Calculated properties

- VBeCs₂S₄ (#70): r2SCAN+rVV10 electric field gradient asymmetry η at the vanadium nucleus 0.06, magnitude of the V quadrupole coupling constant 6.90 MHz, highest-frequency V NQR line 1.48 MHz, principal EFG component Vzz at the S site 2.18 ×10²¹ V/m², electric field gradient asymmetry η at the sulfur nucleus 0.55, magnitude of the S quadrupole coupling constant 3.66 MHz
- AlAgCu₂Y₄ (#166): r2SCAN electric field gradient asymmetry η at the aluminum nucleus 0.00, magnitude of the Al quadrupole coupling constant 1.91 MHz, highest-frequency Al NQR line 0.572 MHz
- NiCdTl₂F₆ (#225): r2SCAN+U electric field gradient asymmetry η at the fluorine nucleus 0.00
- Ba4CrTa3O12 (Im-3m): r2SCAN+U electric field gradient asymmetry η at the tantalum nucleus 0.00, magnitude of the Ta quadrupole coupling constant 424 MHz, highest-frequency Ta NQR line 90.9 MHz